r²SCAN predicts that the point defect Fe_Al in aluminum (No. 225) has an on-site magnetic moment of the solute of 2.2 μB and a change in total magnetic moment due to the defect of 1.9 μB.
r²SCAN gives the (Mn_Au–V_Au) defect complex in gold (No. 225) (in the lowest form on its migration path) an on-site magnetic moment of the solute of 4.3 μB and a change in total magnetic moment due to the defect of 4.8 μB.
RPBE predicts that the point defect W_Ag in 3C-silver has an on-site magnetic moment of the solute of 2.1 μB and a change in total magnetic moment due to the defect of 2.9 μB.
PBEsol predicts that P on Co's site in Co (Fm-3m) has an on-site magnetic moment of the solute of 0.0 μB and a change in total magnetic moment due to the defect of -3.4 μB.
RPBE predicts that the point defect Li_Fe in bcc iron has an on-site magnetic moment of the solute of 0.0 μB and a change in total magnetic moment due to the defect of -1.5 μB.
RPBE predicts that the (Co_Cu–V_Cu) defect complex in copper (No. 225) (in the lowest form on its migration path) has an on-site magnetic moment of the solute of 1.5 μB and a change in total magnetic moment due to the defect of 1.5 μB.
RPBE predicts that Al on Ni's site next to a vacancy of Ni in Ni (Fm-3m) (in the lowest form on its migration path) has an on-site magnetic moment of the solute of -0.1 μB and a change in total magnetic moment due to the defect of -2.9 μB.
PBEsol gives the point defect Fe_Ir in face-centered cubic iridium an on-site magnetic moment of the solute of 2.3 μB and a change in total magnetic moment due to the defect of 2.3 μB.
RPBE gives the (Zn_Ti–V_Ti) defect complex in hexagonal close-packed titanium (in the lowest form on its migration path) an on-site magnetic moment of the solute of 0.0 μB and a change in total magnetic moment due to the defect of 0.0 μB.
RPBE gives Ge on Ta's site next to a vacancy of Ta in θ-TaN (P-6m2) (in the lowest form on its migration path) (remark: not checked against measurements) an on-site magnetic moment of the solute of 0.0 μB and a change in total magnetic moment due to the defect of 0.0 μB.
RPBE predicts that the point defect Co_Nb in niobium (No. 229) has an on-site magnetic moment of the solute of 0.0 μB and a change in total magnetic moment due to the defect of 0.0 μB.